DFT results

[r²SCAN] LiBa2PtO6 (space group Fm-3m), Co substituting for Pt, 1 in 4: substitution energy E_sub = -1.23 eV
[AM05] MgTiCu4In2 (space group P4/mmm), V substituting for Ti, 1 in 4 (remark: doubtful: it includes the strain energy of another functional's geometry): substitution energy E_sub = 1.24 eV
[SevenNet-0 (machine-learned potential)] CoNi2Cu (space group P4/mmm), Pd substituting for Cu, 1 in 8: substitution energy E_sub = -0.30 eV
[r²SCAN] Mg2Ga2Al3 (space group #12), In_Ga defect, 1 of 8 replaced: substitution energy E_sub = 0.59 eV